Simulation summary

## bixbyite indium oxide (No. 206), molybdenum-on-indium substitution, charge +2, spin 1/2, on the In site with 6 O at a mean 2.19 Å, about C2 symmetry, nucleus: In with 6 O at 2.14 to 2.42 Å, 3.43 Å from the atom with the most spin, mean of 2 alike
hybrid DFT (HSE06) results
remark: the isotropic part lacks core polarization
isotropic ¹¹⁵In hyperfine coupling a: 56.2 MHz
axial ¹¹⁵In hyperfine coupling b (A∥ = a + 2b): 0.97 MHz